Crystal & Symmetry & Method & Remark & Fröhlich binding energy for holes [meV] & Fröhlich polaron binding energy E$_{p}$ (electron) [meV] \\
\hline
Ba$_{2}$GeSe$_{4}$ & P2$_{1}$/m, no. 11 & DFT (r2SCAN) & - & 48 & 36 \\
ceria (CeO$_{2}$) & - & DFT (r2SCAN) & - & 126 & 245 \\
rhombohedral Al4C3 & R-3m & DFT (r2SCAN) & - & 108 & 53 \\
LiSr3TaO6 & R-3c & DFT (r2SCAN) & - & 379 & 223 \\
CdP$_{2}$ & Pna2$_{1}$, no. 33 & DFT (r2SCAN) & - & 9 & 9 \\
α-TeO2 & P41212 & DFT (r2SCAN) & - & 220 & 144 \\
beta-GaAgO$_{2}$ & - & DFT (r2SCAN) & By 300 K the gap moves by over half of itself, which is too much for a theory of second order & 262 & 47 \\
hexagonal CdTe & - & DFT (r2SCAN) & - & 16 & 6 \\
alpha-Ga4GeO8 & C2/m & DFT (r2SCAN) & - & 426 & 97 \\
Ba$_{3}$Ge$_{2}$B$_{6}$O$_{16}$ & P$\bar{1}$, no. 2 & DFT (r2SCAN) & - & 510 & 171 \\
SnBeCu$_{2}$S$_{4}$ & I$\bar{4}$2m, no. 121 & DFT (r2SCAN) & - & 15 & 8 \\
CdCuAgSiS$_{4}$ & I$\bar{4}$, no. 82 & DFT (r2SCAN) & - & 33 & 16 \\